DFT results

When C$_{14}$H$_{16}$Cu$_2$I$_2$N$_2$S (#2) is calculated with r2SCAN+rVV10, the principal component of the electric field gradient at the sulfur site is -21.4 ×10²¹ V/m², the η$_Q$(S) is 0.67, the S quadrupolar coupling magnitude is 35.9 MHz and the highest-frequency S NQR line is 19.3 MHz.
When PdCu4Au (P21/m) is calculated with r2SCAN, the avg. Bader vol. (Pd) is 15.8 Å^3, the avg. Bader vol. (Cu) is 11.2 Å^3 and the avg. Bader vol. (Au) is 17.9 Å^3.
We ran r2SCAN on FePd$_9$Bi$_2$ (#123) and found that its site-projected magnetic moment of Fe is 3.63 Bohr magnetons.
When C$_4$H$_4$ClN$_3$ (#64) is calculated with r2SCAN+rVV10 shifted to the HSE06 gap, the direct optical absorption onset E$_{onset}$ at 1 μm⁻¹ is 3.52 eV, the computed offset of the absorption onset above the band gap is 0.13 eV, the direct optical absorption onset E$_{onset}$ at 10 μm⁻¹ is 3.94 eV, the absorption coefficient at 589 nm from direct transitions is 0.00 per μm and the ideal solar cell efficiency for a 0.5 μm thick absorber with direct absorption only is 1.2 %.
When Sr$_3$P$_6$O$_6$N$_8$ (#147) is calculated with r2SCAN shifted to the HSE06 gap, the direct optical absorption onset E$_{onset}$ at 1 μm⁻¹ is 6.68 eV, the computed offset of the absorption onset above the band gap is 0.67 eV, the direct optical absorption onset E$_{onset}$ at 10 μm⁻¹ is 7.22 eV, the absorption coefficient at 589 nm from direct transitions is 0.00 per μm and the ideal solar cell efficiency for a 0.5 μm thick absorber with direct absorption only is 0.0 %.
When ordered Ba$_{0.5}$Sr$_{0.5}$Sb (#189) is calculated with r2SCAN with spin–orbit coupling, the r2SCAN band gap with spin-orbit coupling is 0.20 eV.
When Y$_3$CuAu$_3$ (#44) is calculated with r2SCAN, the interband imaginary permittivity ε″ at 0.5 eV is 68, the interband imaginary permittivity ε″ at 0.75 eV is 49, the interband imaginary permittivity ε″ at 1 eV is 43, the interband imaginary permittivity ε″ at 1.25 eV is 35, the interband imaginary permittivity ε″ at 1.5 eV is 27 and the interband imaginary permittivity ε″ at 2 eV is 13.
We ran r2SCAN on C$_4$H$_5$N$_3$O$_2$ (#14) and found that its r2SCAN band gap before spin-orbit correction is 4.24 eV.
We ran r2SCAN on Cu$_2$AgZn$_2$Al$_2$ (#12) and found that its principal component of the electric field gradient at the copper site is -1.18 ×10²¹ V/m², its η$_Q$(Cu) is 0.81, its Cu quadrupolar coupling magnitude is 6.30 MHz, its highest-frequency Cu NQR line is 3.47 MHz, its principal component of the electric field gradient at the silver site is 2.26 ×10²¹ V/m² and its η$_Q$(Ag) is 1.
We ran r2SCAN+rVV10 on Y6MnBi2 (P-62m) and found that its ρλ along the worst axis is 106 ×10⁻¹⁶ Ω m² and its spin polarization of the current is 35 %.
We ran r2SCAN on Ti$_2$Au$_3$Al (#10) and found that its shortest Au–Al distance is 2.67 Å, its shortest Ti–Au distance is 2.73 Å and its first-neighbor distance r(Ti–Ti) is 2.84 Å.
When MnCo$_3$ (#71) is calculated with r2SCAN, the elastic constant C$_{44}$ is 64.1 GPa, the elastic constant C$_{55}$ is 150 GPa and the elastic constant C$_{66}$ is 144 GPa.